{"compound": "adsorbate-free InN(10-10)", "system": "reaction Ge (adatom) + In (top layer) → Ge (top layer) + In (adatom) (incorporation of an adatom), 1.61 nm² cell", "method": "rev-vdW-DF2//r2SCAN+rVV10", "remark": "not checked against measurements; includes a rearrangement of the surface", "incorporation energy (negative if favorable) [eV]": -1.11}
{"compound": "clean Si(001)-2×1, with its top layer of Ge", "system": "reaction Al (adatom) + Ge (top layer) → Al (top layer) + Ge (adatom) (incorporation of an adatom), 2.36 nm² cell", "method": "r2SCAN+rVV10", "remark": "not checked against measurements; includes a rearrangement of the surface", "incorporation energy (negative if favorable) [eV]": 0.06}
{"compound": "adsorbate-free AlAs(110)", "system": "reaction Ga (adatom) + Al (top layer) → Ga (top layer) + Al (adatom) (incorporation of an adatom), 1.36 nm² cell", "method": "RPBE//r2SCAN+rVV10", "remark": "not checked against measurements; includes a rearrangement of the surface", "incorporation energy (negative if favorable) [eV]": 0.68}
{"compound": "adsorbate-free AlN(11-20)", "system": "reaction Ge (adatom) + Al (top layer) → Ge (top layer) + Al (adatom) (incorporation of an adatom), 1.07 nm² cell", "method": "ωB97M-V//r2SCAN+rVV10", "remark": "not checked against measurements", "incorporation energy (negative if favorable) [eV]": 1.20}
{"compound": "adsorbate-free AlN(10-10)", "system": "reaction Zn (adatom) + Al (top layer) → Zn (top layer) + Al (adatom) (incorporation of an adatom), 1.23 nm² cell", "method": "r2SCAN+rVV10", "remark": "not checked against measurements", "incorporation energy (negative if favorable) [eV]": 1.56}
{"compound": "adsorbate-free GaN(11-20)", "system": "reaction Ge (adatom) + Ga (top layer) → Ge (top layer) + Ga (adatom) (incorporation of an adatom), 1.14 nm² cell", "method": "HSE06-D3(BJ)//r2SCAN+rVV10", "remark": "not checked against measurements", "incorporation energy (negative if favorable) [eV]": -0.56}
{"compound": "adsorbate-free InP(110)", "system": "reaction Si (adatom) + In (top layer) → Si (top layer) + In (adatom) (incorporation of an adatom), 1.47 nm² cell", "method": "HSE06-D3(BJ)//r2SCAN+rVV10", "remark": "not checked against measurements", "incorporation energy (negative if favorable) [eV]": -1.22}
{"compound": "clean Si(001)-2×1, strained by +3.0% in its plane", "system": "reaction Sb (adatom) + Si (top layer) → Sb (top layer) + Si (adatom) (incorporation of an adatom), 2.51 nm² cell", "method": "rev-vdW-DF2//r2SCAN+rVV10", "remark": "not checked against measurements; a bare dimer is flat rather than buckled in some state; on this stretched face a flat dimer may be lower", "incorporation energy (negative if favourable) [eV]": -0.20}
{"compound": "clean Ge(001)-2×1", "system": "reaction Se (adatom) + Ge (top layer) → Se (top layer) + Ge (adatom) (incorporation of an adatom), 2.56 nm² cell", "method": "RPBE//r2SCAN+rVV10", "remark": "not checked against measurements", "incorporation energy (negative if favorable) [eV]": -0.19}
{"compound": "clean Si(001)-(2×1) with a top layer of Sb", "system": "reaction Bi (adatom) + Sb (top layer) → Bi (top layer) + Sb (adatom) (incorporation of an adatom), 2.36 nm² cell", "method": "RPBE//r2SCAN+rVV10", "remark": "not checked against measurements; includes a rearrangement of the surface", "incorporation energy (negative if favorable) [eV]": 0.22}
{"compound": "clean Si(001)-(2×1) with a top layer of As", "system": "reaction Al (adatom) + As (top layer) → Al (top layer) + As (adatom) (incorporation of an adatom), 2.36 nm² cell", "method": "RPBE//r2SCAN+rVV10", "remark": "not checked against measurements", "incorporation energy (negative if favorable) [eV]": 0.12}
{"compound": "clean Si(001)-2×1 at an in-plane strain of +1.5%", "system": "reaction Bi (adatom) + Si (top layer) → Bi (top layer) + Si (adatom) (incorporation of an adatom), 2.44 nm² cell", "method": "RPBE//r2SCAN+rVV10", "remark": "not checked against measurements; includes a change in the dimers' buckling and spins; includes a rearrangement of the surface", "incorporation energy (negative if favorable) [eV]": 0.17}
{"compound": "clean Si(001)-2×1, strained by −1.5% in its plane", "system": "reaction In (adatom) + Si (top layer) → In (top layer) + Si (adatom) (incorporation of an adatom), 2.29 nm² cell", "method": "HSE06-D3(BJ)//r2SCAN+rVV10", "remark": "not checked against measurements", "incorporation energy (negative if favorable) [eV]": 0.74}
{"compound": "clean Si(001)-2×1, strained by +3.0% in its plane", "system": "reaction P (adatom) + Si (top layer) → P (top layer) + Si (adatom) (incorporation of an adatom), 2.51 nm² cell", "method": "r2SCAN+rVV10", "remark": "not checked against measurements; a bare dimer is flat rather than buckled in some state; its electronic state is in doubt; on this stretched face a flat dimer may be lower", "incorporation energy (negative if favorable) [eV]": -0.31}
{"compound": "clean GaN(10-10)", "system": "reaction Mg (adatom) + Ga (top layer) → Mg (top layer) + Ga (adatom) (incorporation of an adatom), 1.32 nm² cell", "method": "r2SCAN+rVV10", "remark": "not checked against measurements", "incorporation energy (negative if favorable) [eV]": -0.97}
{"compound": "clean AlN(10-10)", "system": "reaction Be (adatom) + Al (top layer) → Be (top layer) + Al (adatom) (incorporation of an adatom), 1.23 nm² cell", "method": "rev-vdW-DF2//r2SCAN+rVV10", "remark": "not checked against measurements", "incorporation energy (negative if favorable) [eV]": -0.76}
{"compound": "clean InP(110)", "system": "reaction Sb (adatom) + P (top layer) → Sb (top layer) + P (adatom) (incorporation of an adatom), 1.47 nm² cell", "method": "HSE06-D3(BJ)//r2SCAN+rVV10", "remark": "not checked against measurements; includes a rearrangement of the surface", "incorporation energy (negative if favourable) [eV]": 0.32}
{"compound": "adsorbate-free InN(11-20)", "system": "reaction Sc (adatom) + In (top layer) → Sc (top layer) + In (adatom) (incorporation of an adatom), 1.40 nm² cell", "method": "r2SCAN+rVV10", "remark": "not checked against measurements", "incorporation energy (negative if favorable) [eV]": -3.57}
{"compound": "clean Si(001)-2×1", "system": "reaction Te (adatom) + Si (top layer) → Te (top layer) + Si (adatom) (incorporation of an adatom), 2.36 nm² cell", "method": "RPBE//r2SCAN+rVV10", "remark": "not checked against measurements", "incorporation energy (negative if favorable) [eV]": 0.48}
{"compound": "clean Si(001)-2×1, with its top layer of Sb", "system": "reaction In (adatom) + Sb (top layer) → In (top layer) + Sb (adatom) (incorporation of an adatom), 2.36 nm² cell", "method": "RPBE//r2SCAN+rVV10", "remark": "not checked against measurements; includes a rearrangement of the surface", "incorporation energy (negative if favourable) [eV]": 0.76}
{"compound": "clean Ge(001)-2×1", "system": "reaction As (adatom) + Ge (top layer) → As (top layer) + Ge (adatom) (incorporation of an adatom), 2.56 nm² cell", "method": "RPBE//r2SCAN+rVV10", "remark": "not checked against measurements", "incorporation energy (negative if favorable) [eV]": -0.36}
{"compound": "adsorbate-free Ge(001)-(2×1)", "system": "reaction Sn (adatom) + Ge (top layer) → Sn (top layer) + Ge (adatom) (incorporation of an adatom), 2.56 nm² cell", "method": "r2SCAN+rVV10", "remark": "not checked against measurements", "incorporation energy (negative if favorable) [eV]": 0.12}
{"compound": "clean Si(001)-2×1, strained by −1.5% in its plane", "system": "reaction Sn (adatom) + Si (top layer) → Sn (top layer) + Si (adatom) (incorporation of an adatom), 2.29 nm² cell", "method": "r2SCAN+rVV10", "remark": "not checked against measurements", "incorporation energy (negative if favorable) [eV]": 0.23}
{"compound": "clean GaP(110) slab", "system": "reaction Si (adatom) + Ga (top layer) → Si (top layer) + Ga (adatom) (incorporation of an adatom), 1.25 nm² cell", "method": "r2SCAN+rVV10", "remark": "not checked against measurements", "incorporation energy (negative if favourable) [eV]": -0.97}